First-principles data

Al3Ni2Co (P-3m1, No. 164) | r²SCAN+rVV10 | average volume per atom: 11.5 Å3/atom
FeTi2LaO6 (R3, No. 146) | rSCAN (remark: doubtful: it includes the strain energy of another functional's geometry) | enthalpy of formation: -3.02 eV/atom